First-principles data

When Co in R-3m is calculated with EAM (force field), the K0 is 185 GPa. Experiment gives Co (P63/mmc) a bulk modulus of 182 GPa.

We ran MACE-MPA-0 (machine-learned potential) on CrCu4SeTe3 in Cm and found that its K0 is 49 GPa.

When MoNi8V in P4/m is calculated with r2SCAN, the K0 is 243 GPa.

We ran PET-OMat-S (machine-learned potential) on SrY4S5 in R-3m and found that its K0 is 79 GPa.

We ran HSE12 on InSr2 in P-62m and found that its K0 is 22 GPa.

When AlFS in P-1 is calculated with PET-MAD-S 1.6+D3(BJ) (machine-learned potential), the K0 is 31 GPa.

When OP3TaY2 in Immm is calculated with PBEsol, the K0 is 119 GPa.

When Sr2Nb2O7 in C2/m is calculated with PBEsol, the K0 is 84 GPa.

We ran rVV10 on AuCu3-type In3U (remark: not the ground state) and found that its K0 is 63 GPa.

We ran GFN1-xTB (tight binding) on C6Si5Sn in P-4m2 and found that its K0 is 197 GPa.

When Cr4Ta3 in I4/mmm (lattice parameters set to Ta3Nb4 values) is calculated with r2SCAN (remark: doubtful), the K0 is 16 GPa.

When Ga4GeSb2Se in I-42m is calculated with vdW-DF2, the K0 is 34 GPa.

We ran MACE-MPA-0 (machine-learned potential) on HfCo2NiSi5 in P3m1 and found that its K0 is 169 GPa.

We ran r2SCAN on AsBi2Hf6 in P-62m and found that its K0 is 117 GPa.

We ran GAM on PPbPt5 in P4/mmm and found that its K0 is 163 GPa.

When I6In2Sn in R3 is calculated with SevenNet-0+D3(BJ) (machine-learned potential), the K0 is 15 GPa.